GGA-PBE gives a (001)-oriented surface of pyrite-type tin(IV) oxide (Pa-3) (d<sub>slab</sub> = 5.2 Å) a VBM depth below vacuum of 7.29 eV. In experiments on SnO2 (P42/mnm), the ionisation energy is 7.9 eV (valence band maximum relative to vacuum).
PET-OMat-S (machine-learned potential) gives vanadium substituting for titanium in ordered Hf<sub>0.75</sub>Ti<sub>0.25</sub>N (Pm-3m) (1/4 substitution) an energy of substitution of 1.53 eV.
MACE-MPA-0 (machine-learned potential) gives H<sub>i</sub><sup>0</sup> in Rb<sub>3</sub>NaMg<sub>4</sub>F<sub>12</sub> (Im-3m) (40 atoms per supercell, pure elements as reference) a defect formation energy of 2.76 eV.
HSE06@PBE predicts that a (001)-oriented surface of galena (lead monosulfide) (Fm-3m) (d<sub>slab</sub> = 8.9 Å) has a computed minimum vertical band gap of 1.480 eV. In experiments on bulk PbS (rocksalt, Fm-3m), the smallest direct gap is 0.41 eV (300 K).
HSEsol predicts that N substituting for O (site 10 of 12) in WMo3O12 (Pm) (8.33% N) (remark: doubtful: the step to a band edge, which was taken from another method's bands, may not hold here) has a computed largest gap near E<sub>F</sub> of 0.668 eV and a computed ε(lowest unoccupied) − ε(highest occupied) of 0.668 eV.
MS2 predicts that Va<sub>C</sub><sup>0</sup> (site 1 of 2) in Si<sub>2</sub>CGe (P3m1) (32-atom simulation cell) has a DOS within ~0.4 eV of E<sub>F</sub> of 0.149 states/eV per atom.
r²SCAN predicts that a (001)-oriented surface of manganese diselenide (Pa-3) (d<sub>slab</sub> = 5.8 Å) (remark: not the ground state; doubtful: it includes the strain energy of another functional's geometry) has a surface energy γ of -0.19 J/m2.
r2SCAN+D3(BJ) predicts that Pt2SeSTe2 (P3m1) has a mean atomic volume of 21.7 Å^3/atom.
GGA-PBE predicts that a neutral N vacancy (next to 6 Hf) in Hf2ZrCN2 (P3m1) (24-atom cell, from the pure elements) (remark: doubtful: it includes the strain energy of another functional's geometry) has a defect formation energy of 3.50 eV.
r²SCAN predicts that a neutral Sc vacancy in YScInN3 (Imm2) (30-atom cell) (remark: doubtful: two programs disagree under PBEsol) has a total spin magnetic moment of the cell of 2.994 Bohr magnetons.
GGA-PBE gives a (001)-oriented surface of lutetium orthotantalate (P2/c) (d<sub>slab</sub> = 7.9 Å) a surface energy γ of 1.35 J/m2.
r²SCAN predicts that a (10-11)-oriented surface of Mn<sub>4</sub>Cu (R-3m) (d<sub>slab</sub> = 8.5 Å) (remark: doubtful) has a DOS within ~0.2 eV of E<sub>F</sub> of 1.175 states/eV per atom.
GLLB-SC predicts that a (010)-oriented surface of ordered Si<sub>0.5</sub>Ge<sub>0.5</sub> (Imm2) (film thickness: 17.8 Å, termination: H) has a computed band gap of 1.38 eV. As measured, Si0.5Ge0.5 (alloy, amorphous) has an optical gap of 1.45 eV (film, hydrogenated a-Si,Ge:H, about 50 at.% Ge, glow discharge, Tauc plot).
r²SCAN gives a (110)-oriented surface of zinc-blende niobium(III) nitride (F-43m) (d<sub>slab</sub> = 10.1 Å) a surface energy γ of 0.99 J/m2.
GGA-PBEsol gives a (10-10)-oriented surface of PtPb (P6<sub>3</sub>/mmc) (d<sub>slab</sub> = 3.7 Å) an average nearest-neighbor distance of 2.754 Å, a vertical distance between the film's topmost and bottommost nuclei of 2.206 Å and a shortest interatomic distance of 2.736 Å.
PET-OMAD-S (machine-learned potential) gives a (110)-oriented surface of TiRu<sub>2</sub>Al (P4/mmm) (d<sub>slab</sub> = 10.7 Å) a surface energy γ of 2.55 J/m2.
vdW-DF-C09 predicts that a (110)-oriented surface of RbInS<sub>2</sub> (I-42d) (d<sub>slab</sub> = 10.4 Å) has a VBM depth below vacuum of 4.97 eV.
GGA-PBEsol gives the (110) surface of MoGeSi (I4mm) (4.6 Å film) a surface energy γ of 2.10 J/m2.
GGA-PBE gives TiW<sub>2</sub>NiGe<sub>8</sub> (Pm) a ΔE<sub>f</sub> of -0.05 eV per atom.
GGA-PBEsol predicts that a (010)-oriented surface of ordered In<sub>0.2</sub>Ga<sub>0.8</sub>P (Cm) (d<sub>slab</sub> = 7.8 Å) has a surface energy γ of 0.80 J/m2.
PET-OMat-S (machine-learned potential) predicts that CoNiGeSi (Pmn2<sub>1</sub>) (remark: without LO-TO splitting) has an ω<sub>max</sub>(Γ) of 398 1/cm.
LDA predicts that a (0001)-oriented surface of phenacite-type trigermanium tetranitride (d<sub>slab</sub> = 4.7 Å) has a VBM depth below vacuum of 6.44 eV.
PBE+D4 gives a 2D slab of ordered In<sub>0.5</sub>Ga<sub>0.5</sub>Te (P6<sub>3</sub>mc) (1-layer) a hole eff. mass (directional harmonic avg.) of 0.245 m_e.
LDA predicts that a (100)-oriented surface of Zn<sub>5</sub>S<sub>3</sub>SeTe (Imm2) (d<sub>slab</sub> = 3.9 Å) (remark: doubtful: it includes the strain energy of another functional's geometry) has a surface energy γ of 0.46 J/m2.
PET-OMAD-S+D3(BJ) (machine-learned potential) predicts that a (001)-oriented surface of reidite (zirconium(IV) silicate) (d<sub>slab</sub> = 5.3 Å) has a surface energy γ of 1.43 J/m2.
GGA-PBEsol predicts that Ti2CrWC4 (#166) has a mean atomic volume of 9.5 Å^3/atom.
HSE06 gives Ti<sub>Sc</sub> in scandium oxysulphide (P6<sub>3</sub>/mmc) (1/12 substitution) a computed largest gap near E<sub>F</sub> of 1.588 eV, a computed ε(lowest unoccupied) − ε(highest occupied) of 0.794 eV and a largest single-site spin moment (m<sub>max</sub>) of 0.877 Bohr magnetons.
optB88-vdW gives Mo2AsP3 (Cm) a DOS within ~0.4 eV of E<sub>F</sub> of 0.327 states/eV per atom.
HSE06 predicts that Bi<sub>2</sub>Sb<sub>2</sub>Se<sub>3</sub>Te<sub>3</sub> (Cm) has a computed band gap of 0.37 eV.
PBE+D3(BJ) gives a neutral Se vacancy (site 2 of 4) in Hf3ZrSe8 (P-3m1) (36-atom cell) (remark: doubtful) a total spin magnetic moment of the cell of 0.169 Bohr magnetons and a largest single-site spin moment (m<sub>max</sub>) of 0.032 Bohr magnetons.
GGA-PBE predicts that a (010)-oriented surface of Al<sub>2</sub>GaP<sub>2</sub>As (Imm2) (d<sub>slab</sub> = 5.9 Å) has an electron affinity χ of 4.94 eV.
GGA-PBE predicts that the (010) surface of MoPt2 (Immm) (3.9 Å film) (remark: doubtful: it includes the strain energy of another functional's geometry) has a surface energy γ of 2.54 J/m2.